First-principles data

| compound | case | theory | remark | result |
|---|---|---|---|---|
| Mo(110)/a-Al2O3/Mo(110) stack with 6.2 extra O atoms per nm² | Mo atom (bonded to 1 O at 2.07 Å and 8 Mo at 2.58 to 3.23 Å; 2.5 Å from the defect's centre; in the electrode's outer plane) at an O vacancy (1.2 Å outside the electrode's outer plane) in a stack | r2SCAN ΔSCF | atoms' shifts narrowly missed their lab check; one small model of the interface; the stack has a lower, rebuilt form | core-level Mo 3d5/2 binding energy (from the Fermi level, calibrated to one measured line) 228.02 eV; core-level Mo 3d binding-energy shift (relative to the mean line inside the electrode without the defect) -0.05 eV |
| bare Mo(110) surface | surface Mo atom (bonded to 10 Mo, and to C and Si of the adsorbate; 0.2 Å above the adsorbate-free surface's top heavy atom; one of 2 alike) beside reacted SiMe3F (split into C2H6FSi (on Mo) and CH3 (on Mo)), coverage 0.89 per nm² | PBEsol ΔSCF on r2SCAN+rVV10 geometries | its lab check passed, but had no case like this; other products may be lower | core-level Mo 3d5/2 binding energy (from the Fermi level, calibrated to one measured line) 227.80 eV; core-level Mo 3d5/2 binding-energy shift (relative to the substrate's own line) -0.10 eV |
| TiN(100) (clean surface) | Mo atom (bonded to O and 4 Cl, and to N of the surface) of intact adsorbed MoOCl4, coverage 0.86 per nm² | PBEsol ΔSCF on r2SCAN+rVV10 geometries | its lab check passed, but had no case like this; partly dissociated, with a bond stretched by over 18%; may be in another magnetic state; its calibration, in a metal, may not carry over; less sure for a transition metal in a compound | core-level Mo 3d5/2 binding energy (from the Fermi level, calibrated to one measured line) 228.61 eV |